We ran r²SCAN+rVV10 on a full inhibitor layer of (dimethylamino)trimethylsilane (bound by SiMe3(NMe2) + H* → SiC3H9* + C2H7N) on methylated a-SiO₂ representing SiOCH, with surface densities of 2.8 nm⁻² for Si-CH₃ and 1.4 nm⁻² for OH (grafting density 0.7 molecules/nm², 1.45 nm² simulation cell) (remark: another form might fill its gaps; one patch of a glass that a learned potential made; the slab may have a lower form) and found that its projected vdW area of the molecules per unit surface area, overlaps counted once is 0.20, its maximum opening diameter is 10.4 Å and its ⟨z_top⟩ of the adsorbed molecules relative to the surface is 3.1 Å.
We ran r²SCAN+rVV10 on an inhibitor layer of bis(dimethylamino)dimethylsilane (bound by SiMe2(NMe2)2 → SiC6H17N2* + ½ H2) on clean (111) facet of Cu (grafting density 0.7 molecules/nm², 1.48 nm² simulation cell) (remark: this layer may not form) and found that its projected vdW area of the molecules per unit surface area, overlaps counted once is 0.35, its maximum opening diameter is 6.8 Å and its ⟨z_top⟩ of the adsorbed molecules relative to the surface is 5.5 Å.
We ran r²SCAN+rVV10 on an inhibitor layer of benzenethiol (bound by PhSH → C6H5* + S* + ½ H2) on bare W(110) (1.48 nm² cell, 0.7 molecules per nm²) (remark: the first product reacted further; this form may be reached only by further steps) and found that its projected vdW area of the molecules per unit surface area, overlaps counted once is 0.30, its maximum opening diameter is 8.3 Å and its ⟨z_top⟩ of the adsorbed molecules relative to the surface is 2.8 Å.
We ran r²SCAN+rVV10 on an inhibitor layer of acetic acid (bound by AcOH → C2H3O2* + ½ H2) on bare TiN(100) (1.78 nm² cell, 0.6 molecules per nm²) and found that its projected vdW area of the molecules per unit surface area, overlaps counted once is 0.09, its maximum opening diameter is 13.8 Å and its ⟨z_top⟩ of the adsorbed molecules relative to the surface is 4.5 Å.
When an inhibitor layer of isopropanol (bound by iPrOH → C3H7O* + ½ H2) on bare Mo(110) (1.54 nm² cell, 0.7 molecules per nm²) is calculated with r²SCAN+rVV10, the projected vdW area of the molecules per unit surface area, overlaps counted once is 0.16, the maximum opening diameter is 9.4 Å and the ⟨z_top⟩ of the adsorbed molecules relative to the surface is 4.5 Å.
We ran r²SCAN+rVV10 on an inhibitor layer of trichloro(propyl)silane (bound by Si(nPr)Cl3 + H* → SiC3H7Cl2* + HCl) on a-Al₂O₃ (7.2 OH/nm²) (grafting density 0.9 molecules/nm², 1.11 nm² simulation cell) (remark: one patch of a glass that a learned potential made; the slab has a lower form) and found that its projected vdW area of the molecules per unit surface area, overlaps counted once is 0.35, its maximum opening diameter is 6.6 Å and its ⟨z_top⟩ of the adsorbed molecules relative to the surface is 3.4 Å.
When an inhibitor layer of butanoic acid (bound by nPrCOOH + OH* → C4H7O2* + H2O) on a-HfO₂ (6.7 OH/nm²) (grafting density 0.8 molecules/nm², 1.19 nm² simulation cell) is calculated with r²SCAN+rVV10 (remark: one patch of a glass that a learned potential made), the projected vdW area of the molecules per unit surface area, overlaps counted once is 0.23, the maximum opening diameter is 8.9 Å and the ⟨z_top⟩ of the adsorbed molecules relative to the surface is 2.9 Å.
When an inhibitor layer of trimethoxy(propyl)silane (bound by Si(nPr)(OMe)3 → SiC5H13O2* + CH3O*) on amorphous MoO3 with 4.1 OH per nm² (a model of molybdenum's native oxide) (1.46 nm² cell, 0.7 molecules per nm²) is calculated with r²SCAN+rVV10 (remark: one patch of a glass that a learned potential made; the reference surface relaxed to a lower form), the projected vdW area of the molecules per unit surface area, overlaps counted once is 0.41, the maximum opening diameter is 7.7 Å and the ⟨z_top⟩ of the adsorbed molecules relative to the surface is 2.7 Å.
We ran r²SCAN+rVV10 on an inhibitor layer of ethanol (bound by EtOH → C2H5O* + H*) on clean TiSi₂(001) with the C54 structure (grafting density 0.6 molecules/nm², 1.57 nm² simulation cell) (remark: the slab has a lower form) and found that its projected vdW area of the molecules per unit surface area, overlaps counted once is 0.14, its maximum opening diameter is 10.9 Å and its ⟨z_top⟩ of the adsorbed molecules relative to the surface is 4.8 Å.
We ran r²SCAN+rVV10 on an inhibitor layer of aniline (bound by aniline → C6H6N* + H*, opening a bond of the surface) on amorphous Si₃N₄ with 4.3 × 10¹⁴ F/cm² and 4.3 × 10¹⁴ NH/cm² (grafting density 0.9 molecules/nm², 1.16 nm² simulation cell) (remark: one patch of a glass that a learned potential made; the slab has a lower form; this layer may not form) and found that its projected vdW area of the molecules per unit surface area, overlaps counted once is 0.33, its maximum opening diameter is 7.8 Å and its ⟨z_top⟩ of the adsorbed molecules relative to the surface is 4.1 Å.